{"formula": "As2 F12 Mn1", "sg": "#4", "xc": "r²SCAN+U+rVV10", "bulk modulus [GPa]": 21}